Calculated properties

We ran r²SCAN on a (130)-oriented surface of orthorhombic Cr3GeC (Cmcm) and found that its surface energy is 1.5 J/m².
We ran r²SCAN on a (210)-oriented surface of D03 GaFe3 and found that its surface energy is 2.0 J/m².
We ran r²SCAN on the (11-20) surface of ScCuSi (P-62m) and found that its surface energy is 1.9 J/m².
We ran r²SCAN on a (105)-oriented surface of tetragonal MnCu4Se4 (I-42m) and found that its surface energy is 0.4 J/m².